{"compound": "Co2 Eu1 Ge4 La1", "space_group": "Immm", "method": "PBE+U", "formation energy from the elements [eV per atom]": -0.49}
{"compound": "Li1 Nb1 O3", "space_group": "R3̄c", "method": "MACE-MPA-0 (machine-learned potential)", "formation energy from the elements [eV per atom]": -2.28, "experimental value": "Li1 Nb1 O3 (hexagonal, R3c): formation enthalpy -1365.2 kJ/mol, or -2.8299 eV/atom (298 K)"}
{"compound": "CSi11", "space_group": "C2", "method": "DFT-r2SCAN", "formation energy from the elements [eV per atom]": 0.08}
{"compound": "Y3Hf3CoHg2", "space_group": "Amm2", "method": "DFT-PBEsol", "formation energy from the elements [eV per atom]": -0.25}
{"compound": "C2 In2 Ti3 Zr3", "space_group": "P4̄m2", "method": "SevenNet-l3i5 (machine-learned potential)", "formation energy from the elements [eV per atom]": -0.58}
{"compound": "Ge1 N2 Zn1", "space_group": "P3m1", "method": "DFT-r2SCAN", "formation energy from the elements [eV per atom]": -0.12}
{"compound": "Fe1 Sb1 Se4", "space_group": "P6̄m2", "method": "PET-OMat-S (machine-learned potential)", "remark": "doubtful: it includes the strain energy of another functional's geometry", "formation energy from the elements [eV per atom]": -0.01}
{"compound": "Au1 Fe1 O1 Te1", "space_group": "Cmme", "method": "DFT-PBEsol", "remark": "doubtful: it includes the strain energy of another functional's geometry", "formation energy from the elements [eV per atom]": -0.30}
{"compound": "Co1 La1 Pt1 Si2", "space_group": "I4̄m2", "method": "DFT-r2SCAN", "remark": "doubtful: it includes the strain energy of another functional's geometry", "formation energy from the elements [eV per atom]": -0.92}
{"compound": "Pb2NbTiO6", "space_group": "R3m", "method": "DFT-PBEsol", "formation energy from the elements [eV per atom]": -2.27}
{"compound": "Co4 Mo1 Ti1", "space_group": "Pmma", "method": "PET-OMat-S (machine-learned potential)", "formation energy from the elements [eV per atom]": -0.14}
{"compound": "Ba2 O6 Ti1 Zr1", "space_group": "P4/mmm", "method": "DFT-PBE", "remark": "doubtful: it includes the strain energy of another functional's geometry", "formation energy from the elements [eV per atom]": -3.17}
{"compound": "Fe3 Mn2 Ni4 Pt1", "space_group": "P4mm", "method": "MACE-MPA-0 (machine-learned potential)", "formation energy from the elements [eV per atom]": -0.06}
{"compound": "S4 Si1 Sn1", "space_group": "P3m1", "method": "DFT-PBE", "remark": "doubtful: it includes the strain energy of another functional's geometry", "formation energy from the elements [eV per atom]": -0.33}
{"compound": "Nb1 Si2 Zr1", "space_group": "Immm", "method": "optB88-vdW", "remark": "doubtful: it includes the strain energy of another functional's geometry", "formation energy from the elements [eV per atom]": -0.37}
{"compound": "Cd1 Ga4 O8 Zn1", "space_group": "F4̄3m", "method": "vdW-DF-cx", "formation energy from the elements [eV per atom]": -1.87}
{"compound": "Mo3 S8 Sn1", "space_group": "Imm2", "method": "r2SCAN+rVV10", "remark": "doubtful: it includes the strain energy of another functional's geometry", "formation energy from the elements [eV per atom]": -0.70}
{"compound": "LaPd3Se4", "space_group": "Pm-3n", "method": "DFT-PBE", "formation energy from the elements [eV per atom]": -0.85}
{"compound": "Hf1 O8 Zr3", "space_group": "P4̄m2", "method": "DFT-PBEsol", "formation energy from the elements [eV per atom]": -3.55}
{"compound": "C2 N2 V1 Zr3", "space_group": "R3m", "method": "DFT-PBEsol", "formation energy from the elements [eV per atom]": -1.26}
{"compound": "Ge1 Mo1 Si5 Ta2", "space_group": "Cm", "method": "DFT (LDA)", "remark": "doubtful: it includes the strain energy of another functional's geometry", "formation energy from the elements [eV per atom]": -0.46}
{"compound": "O6 Sn1 Sr2 Zr1", "space_group": "I4/m", "method": "optB88-vdW", "formation energy from the elements [eV per atom]": -3.13}
{"compound": "Mg1 O4 Sn3", "space_group": "P4mm", "method": "DFT (LDA)", "remark": "doubtful: it includes the strain energy of another functional's geometry", "formation energy from the elements [eV per atom]": -1.58}
{"compound": "Co2 Rh1 Ta1", "space_group": "P4/mmm", "method": "DFT-PBEsol", "formation energy from the elements [eV per atom]": -0.37}
{"compound": "Lu1 O8 Si2 Ta1", "space_group": "I4̄m2", "method": "DFT (LDA)", "formation energy from the elements [eV per atom]": -3.38}
{"compound": "Pt1 Se4 Ta1", "space_group": "P2/m", "method": "DFT-r2SCAN", "remark": "doubtful: it includes the strain energy of another functional's geometry", "formation energy from the elements [eV per atom]": -0.55}
{"compound": "Ag1 As1 Se2", "space_group": "R3̄m", "method": "DFT-r2SCAN", "formation energy from the elements [eV per atom]": -0.09, "experimental value": "Ag1 As1 Se2 (phase not stated): formation enthalpy -54.4 kJ/mol (298 K, EMF)"}
{"compound": "La2 Lu1 O6 Y1", "space_group": "P3m1", "method": "AM05", "formation energy from the elements [eV per atom]": -3.41}
{"compound": "Co3 In2 Pd3 Sn2", "space_group": "Pmm2", "method": "PET-OMat-S (machine-learned potential)", "formation energy from the elements [eV per atom]": -0.10}
{"compound": "Ge1 Mg1 O2", "space_group": "P4mm", "method": "rev-vdW-DF2", "formation energy from the elements [eV per atom]": -1.81}
{"compound": "C2 N1 Zr3", "space_group": "P6₃/mcm", "method": "DFT-PBEsol", "formation energy from the elements [eV per atom]": -1.15}
{"compound": "Bi1 Cl2 Cu1 Te1", "space_group": "Cmcm", "method": "MS2", "remark": "doubtful: it includes the strain energy of another functional's geometry", "formation energy from the elements [eV per atom]": -0.44}